* β-Si3N4(0001) (OH: 6.0 nm⁻², NH: 6.0 nm⁻²), etch step (*N)2(*NH)Si(OH) + HF(g) → (*N)2(*NH)SiF + H2O(g) (HF replacing OH, with a neighbouring group of the surface as the proton's relay), A_cell = 1.50 nm²: HSE06-D3(BJ)//r2SCAN+rVV10 with a CCSD(T) cluster correction (remark: not checked against measurements; the surface is metastable, as it has a lower form) adsorption energy E_ads before reaction (negative = exothermic) -0.51 eV, overall reaction energy (isolated reactants to isolated products) -0.29 eV, reaction energy ΔEr (free reactants to adsorbed products, desorption excluded) -0.77 eV, desorption energy of the gas-phase product 0.48 eV
* (101)-oriented SiO2 in the alpha-cristobalite phase with 4.9 surface F atoms per nm², etch step (*O)SiF3 + FNO(g) → *ONO + SiF4(g) (FNO breaking the last Si-O back bond; once the site has reacted with 2 HF), A_cell = 1.63 nm²: HSE06-D3(BJ)//r2SCAN+rVV10 with a CCSD(T) cluster correction (remark: not checked against measurements) adsorption energy E_ads before reaction (negative = exothermic) -0.44 eV, overall reaction energy (isolated reactants to isolated products) -0.04 eV, reaction energy ΔEr (free reactants to adsorbed products, desorption excluded) -0.28 eV, desorption energy of the gas-phase product 0.23 eV
* Cl-covered Si(001)-2×1 with rebonded SB steps, reaction Ge2H6(g) + Cl* → GeH3* + GeH3Cl(g) (exchange with a surface group; the two bonds swap partners) at a surface Si atom that is rebonded to a step, 4.73 nm² cell: HSE06-D3(BJ)//r2SCAN+rVV10 (remark: not checked against measurements) E_ads before reaction (negative = bound) -0.42 eV, reaction energy at the most stable site found, from separated reactants to separated products 0.01 eV
* hydroxylated monoclinic HfO2(-111), with 2.3 terminal OH and 2.3 bridging OH per nm², reaction O-H* + Sn(NMe2)4 → O-Sn(NMe2)3* + HNMe2 (first ligand exchange), 1.31 nm² cell: r2SCAN+rVV10 (remark: not checked against measurements) E_ads before reaction (negative = bound) -2.39 eV, reaction energy ΔE, separated reactants → separated products -2.51 eV, reaction energy at the most stable site found, from separated reactants to separated products -3.05 eV, E(adsorbed products) − E(separated reactants), before desorption -3.17 eV, product desorption energy 0.65 eV
* clean GaAs(001)-c(4×4)β, reaction Ga(C2H5)3(g) → Ga(C2H5)2* + C2H5* (dissociative adsorption) at the two atoms of one dimer (bare As and bare As), the dimer is the middle one of its block, 1.28 nm² cell: RPBE//r2SCAN+rVV10 (remark: not checked against measurements) E_ads before reaction (negative = bound) 0.40 eV, reaction energy ΔE, separated reactants → product 0.13 eV
* Si0.5Ge0.5(100)-(2×1) slab with every dimer atom bonded to a single H, etch step (*Si)2(*SiH)GeH + HCl(g) → (*Si)2GeHCl + *SiH2 (HCl breaking the Ge-Si dimer bond), four-coordinate germanium site, initial bond distances 1.54 Å to hydrogen and 2.40, 2.41 and 2.44 Å to silicon, 1.22 nm² cell: rev-vdW-DF2//r2SCAN+rVV10 (remark: not checked against measurements; one random arrangement of the alloy) E_ads before reaction (negative = bound) -0.15 eV, ΔE_rxn (separated reactants → product) -0.59 eV
* H-passivated Ge(111), reaction Si2H6(g) + H* → SiH3* + SiH4(g) (exchange with a surface group; the molecule's Si atom gives one of its own H atoms to the leaving group, and takes the surface's) at a surface Ge atom, in-plane supercell area 1.25 nm²: RPBE//r2SCAN+rVV10 (remark: not checked against measurements) E_ads before reaction (negative = bound) 0.19 eV, reaction energy ΔE, separated reactants → separated products -0.19 eV, E(adsorbed products) − E(separated reactants), before desorption -0.10 eV, product desorption energy -0.10 eV
* (0001) face of 4H-SiC with one hydrogen atom bonded to every surface silicon atom, etch step (*C)3SiH + H(g) → (*C)2SiH2 + *C• (H• breaking the Si-C back bond, from the Si side), A_cell = 0.98 nm²: r2SCAN+rVV10 (remark: not checked against measurements; on the hexagonally stacked one of this polytype's two terraces) adsorption energy E_ads before reaction (negative = exothermic) -0.06 eV, ΔE (separated reactants → product) 0.42 eV